HfH2SeS (C2/m) by r²SCAN+D3(BJ) (remark: doubtful) => harmonic mean of the directional hole effective masses 0.312 mₑ
HgNaPS4 (I-4, #82) by r2SCAN => unit cell dimension a 6.407 Å, c-axis length 9.151 Å, density ρ 3.384 g/cm³, average nearest-neighbor distance 2.222 Å